crystal, symmetry, case, functional, remark, result
rhombohedral Co4WTi, R-3m, -, MACE-MPA-0 (machine-learned potential), -, single-crystal elastic constant C44 80.63 GPa; ν (Hill average) 0.313; longitudinal acoustic velocity (polycrystalline average) 5.421 km s⁻¹; polycrystalline transverse sound velocity 2.828 km s⁻¹; Debye temperature from elastic constants 408.3 K
InScO3, P3m1, on the lattice of LaScO3, LDA, -, calculated min. direct gap 1.407 eV
tetragonal AlGa2In2N5, I-4m2, -, r²SCAN, doubtful: it includes the strain energy of another functional's geometry, energy relative to the Imm2 ordering 2.519 meV per atom
trigonal Al3P2As, P3m1, -0.8% biaxial strain in the (0001) plane, MACE-MPA-0 (machine-learned potential), -, mean atomic volume 21 Å³/atom
Sr2HfSnN4, C2/m, -, SevenNet-l3i5 (machine-learned potential), -, lowest zone-centre optic mode frequency (negative when imaginary) -37.77 cm⁻¹
orthorhombic MoWO6, Amm2, -1% biaxial strain in the (001) plane, GGA-PBEsol, -, lowest zone-centre optic mode frequency (negative when imaginary) 76.66 cm⁻¹
trigonal Al2GaSrAs, P3m1, -, AM05, -, ΔE_f -0.4 eV/atom
PbZnTe2, P3m1, -, GGA-PBEsol, -, density of states N(E) averaged over approximately E_F ± 0.4 eV 0.206 states/eV per atom
cubic AgAu, Pm-3m, -, LAK, -, density of states N(E) averaged over approximately E_F ± 0.2 eV 0.249 states/eV per atom
hexagonal Co3FeNb2, P6_3/mmc, -, GGA-PBE, -, "calculated E_g sampled on the k-grid (possibly larger than the full-zone gap, set to 0 when less than 0.1 eV) 0.00 eV"
rhombohedral Sn3SiO8, R-3, -, SevenNet-0 (machine-learned potential), -, ΔE_f -1.7 eV/atom
trigonal ZrGeO4, P321, at 0.5 GPa, SCAN, doubtful, hole effective mass m_h* harmonically averaged over directions 6.176 mₑ
SnGeSi2O8, C2, -, GGA-PBE, -, ΔE_f -2.1 eV/atom
tetragonal NiFe2NO, I4mm, -, GGA-PBE, -, calculated band gap E_g 0.0 eV
orthorhombic Zn3Mg2O5, Imm2, -1.5% biaxial strain in the (001) plane, LDA, -, electron effective mass m* 0.25 mₑ
hexagonal Al2SeS, P-6m2, -, r²SCAN+D3(BJ), doubtful: it includes the strain energy of another functional's geometry, ΔE_f -0.9 eV/atom